When V_O near the a-HfO2/a-SiO2 interface (0.8 Å into the amorphous SiO2 from interface 1, total charge +2, reaction: H in the O vacancy + H on a nearby anion → the vacancy + H2) is calculated with HISS (remark: one path at one site in one model; an end point may not be fully relaxed; may include a change elsewhere in the stack; the path dips below its start; the reactants have a lower arrangement; the products have a lower arrangement; not checked against measurements), the reaction energy (final less initial state) is -0.71 eV.

We ran HSE on a Si dangling bond (backed by three Si, a centre of the Pb family) near the interface of Si4O5N2 on Si(001) (0.9 Å into the Si from interface 1, total charge +1, reaction: among the atoms of Si-H + H in a bond of the channel, a step that breaks Si-H and Si-H and forms Si-Si and H-H) (remark: one path at one site in one model; the H2 is bound to the site; the end differs between HSE06 and r2SCAN; this method missed its lab check) and found that its reaction energy (final less initial state) is 0.84 eV.

We ran HISS on an N vacancy in the near-interface region of Si3N4 on polar-face Al0.25Ga0.75N (1.2 Å into the amorphous Si3N4 from interface 1, the metal face, (0001), of Al0.25Ga0.75N against Si3N4, total charge +2, reaction: H in the N vacancy → the vacancy + H on a nearby anion) (remark: one path at one site in one model; the products have a lower arrangement; not checked against measurements) and found that its reaction energy (final less initial state) is 0.21 eV.

When an As dangling-bond centre with one As, one Ga and one In neighbour near the interface of Al2O3 and As-terminated In0.5Ga0.5As(001) (1.3 Å into the In0.5Ga0.5As from interface 1, the upper As-terminated (001) face of In0.5Ga0.5As against Al2O3, total charge 0, reaction: As-H + H2O → As-OH + H2) is calculated with HISS (remark: one path at one site in one model; an end point may not be fully relaxed; not checked against measurements), the reaction energy (final less initial state) is 0.69 eV.

We ran HSE on oxygen atom at a regular site near the amorphous Al2O3/amorphous In3GaZn2O8 interface (6.8 Å into the amorphous In3GaZn2O8 from interface 1, total charge +1, reaction: O-H → H on another O, sought towards the channel's middle) (remark: one path at one site in one model; the start is hardly a minimum; the products have a lower arrangement; not checked against measurements) and found that its reaction energy (final less initial state) is -0.13 eV.

When a Si dangling bond (three O back bonds) near the SiO2/Si(001) interface (model 2) (2.6 Å into the amorphous SiO2 from interface 1, total charge 0, reaction: among the atoms of Si• + HCl, a step that breaks H-Cl and Si-H and forms Si-H and Si-Cl) is calculated with LC-ωPBE (remark: one path at one site in one model; the dangling bond's spin starts on another atom; not checked against measurements), the reaction energy (final less initial state) is 0.15 eV.

We ran r²SCAN+rVV10 on a Ge dangling bond backed by two O and one Ge near the GeO2/Ge(001) interface (model 2) (1.1 Å into the amorphous GeO2 from interface 1, total charge 0, reaction: Ge• + HF → Ge-F + H) (remark: one path at one site in one model; an end point may not be fully relaxed; the path dips below its start; not checked against measurements) and found that its reaction energy (final less initial state) is 1.03 eV.

When oxygen vacancy (V_O) close to the interface between amorphous SiO2 and amorphous InGaZnO4 (model 2) (1.8 Å into the amorphous SiO2 from interface 1, total charge 0, reaction: Si-Si + H2O → Si-OH + H-Si) is calculated with r²SCAN+rVV10 (remark: one path at one site in one model; the bonds that change differ from those named; may include a change elsewhere in the stack; not checked against measurements), the reaction energy (final less initial state) is -2.28 eV.

When a Si-centred dangling bond with mixed Si₂Ge back-bonding in HfO2/SiO2/Si0.75Ge0.25(001) strained to Si (0.4 Å into the Si0.75Ge0.25 from interface 1, the upper (001) face of Si0.75Ge0.25 against SiO2, total charge 0, reaction: among the atoms of Si• + HF, a step that breaks Ge-Si, Hf-F and O-H and forms Si-F and Si-H) is calculated with HISS (remark: one path at one site in one model; not checked against measurements), the reaction energy (final less initial state) is 1.00 eV.

When a regular In-O bond near the interface of amorphous Al2O3 on amorphous InGaZnO4 (2.0 Å into the amorphous InGaZnO4 from interface 1, total charge 0, reaction: among the atoms of In-O + HF, a step that breaks In-O, In-O, In-O, In-O, Zn-O, O-Al and O-H and forms In-O, In-O, In-F, In-O, O-Al, O-Al and O-H) is calculated with HSE (remark: one path at one site in one model; may include a change elsewhere in the stack; not checked against measurements), the reaction energy (final less initial state) is -0.59 eV.